Q: What does RPBE ΔSCF on r²SCAN+rVV10 geometries give for a Cl atom (in CH3AlCl; bonded to Al, and to Ru of the surface) of reacted AlMeCl2 (split into CH3AlCl (on Ru) and Cl (on Ru)) on clean Ru(0001) (surface concentration Γ = 0.99 nm⁻²) (remark: its lab check passed, but had no case like this; other products may be lower)?
A: The Cl 2p3/2 binding energy (referenced to the Fermi level, calibrated to one measured line) is 198.54 eV.

Task: estimate the optB88-vdW//rev-vdW-DF2 result for AlH2I adsorbed on Al/Co-terminated CoAl(110) (remark: the same calculation in rev-vdW-DF2 missed its lab check on binding energies; some starts fell apart, so it may be short-lived).
Answer: Gibbs free energy change on adsorption (harmonic) at 200 °C and 10 Pa -2.20 eV, Gibbs free energy change on adsorption (harmonic) at 300 °C and 10 Pa -1.95 eV and Gibbs free energy change on adsorption (harmonic) at 400 °C and 10 Pa -1.71 eV

Q: What does r²SCAN give for the (H_i–H_i) defect complex in ordered Hf0.5Zr0.5O2 (Pc, no. 7) (polar orthorhombic phase, alternating Hf/Zr (001) layers, charge state -2) (remark: such values missed their lab check, which had only other elements)?
A: The Zr 3d XPS binding energy shift from the pristine host (initial-state approximation, one atom 1.6 Å away from the defect center) is -0.38 eV and the Zr 3d XPS binding energy shift from the pristine host (initial-state approximation, one atom 1.9 Å away from the defect center) is -0.08 eV.

Q: What does rev-vdW-DF2//r²SCAN+rVV10 give for AlMe3 adsorbed on Si(100)-(2×1), with one Br on each dimer atom (coverage 0.85 per nm², reacted: split into AlC2H6Br (with Br from the surface, unbound) and CH3 (on Si), 1 Al-C bond opened) (remark: not checked against measurements; counts from the monomer, though the vapour can be largely dimers; other products may be lower)?
A: The reactive chemisorption energy, gas-phase reference (negative = exothermic) is -1.36 eV.